* AgCuCdSiTe4 in I-4, carriers: holes, per-atom: 0.05: r2SCAN superconducting Tc at 0.05 holes/atom (r2SCAN) 0.0 K, r2SCAN superconducting transition temperature from anisotropic theory with 0.05 holes per atom 0.0 K, r2SCAN electron-phonon coupling constant λ at a doping of 0.05 holes per atom 0.193, logarithmic average phonon frequency ω_log at 0.05 holes per atom in r2SCAN 8.6 meV
* Hg3TeS2 in C2, carriers: holes, per-atom: 0.05: r2SCAN superconducting Tc at 0.05 holes/atom (r2SCAN) 0.0 K, r2SCAN superconducting transition temperature from anisotropic theory with 0.05 holes per atom 0.0 K, r2SCAN electron-phonon coupling constant λ at a doping of 0.05 holes per atom 0.181, logarithmic average phonon frequency ω_log at 0.05 holes per atom in r2SCAN 5.3 meV
* Ge3NaSbTe5 in Cm, carriers: holes, per-atom: 0.05: r2SCAN superconducting Tc at 0.05 holes/atom (r2SCAN) 0.2 K, r2SCAN superconducting transition temperature from anisotropic theory with 0.05 holes per atom 0.2 K, r2SCAN electron-phonon coupling constant λ at a doping of 0.05 holes per atom 0.368, logarithmic average phonon frequency ω_log at 0.05 holes per atom in r2SCAN 7.4 meV
* zinc-blende indium(III) phosphide, carriers: holes, per-atom: 0.05: r2SCAN superconducting Tc at 0.05 holes/atom (r2SCAN) 0.0 K, r2SCAN superconducting transition temperature from anisotropic theory with 0.05 holes per atom 0.0 K, r2SCAN electron-phonon coupling constant λ at a doping of 0.05 holes per atom 0.171, logarithmic average phonon frequency ω_log at 0.05 holes per atom in r2SCAN 15.3 meV
* Cd3ZnS4 in I-42m, carriers: holes, per-atom: 0.05: r2SCAN superconducting Tc at 0.05 holes/atom (r2SCAN) 0.0 K, r2SCAN superconducting transition temperature from anisotropic theory with 0.05 holes per atom 0.0 K, r2SCAN electron-phonon coupling constant λ at a doping of 0.05 holes per atom 0.122, logarithmic average phonon frequency ω_log at 0.05 holes per atom in r2SCAN 9.9 meV
* Ag2HgSeSiTe3 in P1, carriers: holes, per-atom: 0.05: r2SCAN superconducting Tc at 0.05 holes/atom (r2SCAN) 1.4 K, r2SCAN superconducting transition temperature from anisotropic theory with 0.05 holes per atom 1.5 K, r2SCAN electron-phonon coupling constant λ at a doping of 0.05 holes per atom 0.712, logarithmic average phonon frequency ω_log at 0.05 holes per atom in r2SCAN 4.0 meV
* Hg3BeTe4 in I-42m, carriers: holes, per-atom: 0.05: r2SCAN superconducting Tc at 0.05 holes/atom (r2SCAN) 0.0 K, r2SCAN superconducting transition temperature from anisotropic theory with 0.05 holes per atom 0.0 K, r2SCAN electron-phonon coupling constant λ at a doping of 0.05 holes per atom 0.207, logarithmic average phonon frequency ω_log at 0.05 holes per atom in r2SCAN 7.8 meV